DFT results

| Formula | Symmetry | Case | Theory | Remark | Highest phonon wavenumber at q = 0 (without LO–TO splitting) [cm^-1] |
|---|---|---|---|---|---|
| InTeS | No. 63 | at 4.5 GPa | DFT-PBEsol | doubtful: the k-mesh, or the interpolation on it, may be too coarse; without LO-TO splitting | 263 |